compound	case	functional	remark	segregation energy from a substitutional site in bulk TiSi2 (negative if bound) (most stable site) [eV]
Sn on the Si site at the (011) twin boundary in C54 TiSi$_2$	one solute atom per 1.13 nm², Miller indices for the setting with short a, intermediate b and long c	RPBE	not checked against measurements	-0.11